[DFT-PBEsol] monoclinic ZrW2TiSi4 (space group Pm, no. 6): unit-cell edge length a = 4.895 Å, length of lattice vector b = 3.948 Å, cell parameter along the c axis = 6.140 Å, mass per unit volume = 8.665 g/cc, avg. NN distance rNN = 2.513 Å, lattice angle β of the conventional cell = 91.09 degrees
[PET-OMat-S (machine-learned potential)] orthorhombic In6Ga2Te7S (space group Amm2, no. 38), 3 GPa: V/N = 28.3 Å^3/atom
[DFT-PBEsol] In5GaP6 (space group P31m): hole effective mass (harmonic mean over directions) = 0.163 m₀, GH = 34.32 GPa, Hill-averaged Young's modulus = 88.35 GPa, single-crystal elastic constant C11 = 118.5 GPa, single-crystal elastic constant C12 = 49.67 GPa
[DFT-PBE] Cd2SbI, sheet (remark: doubtful): CBM depth below vacuum = 3.93 eV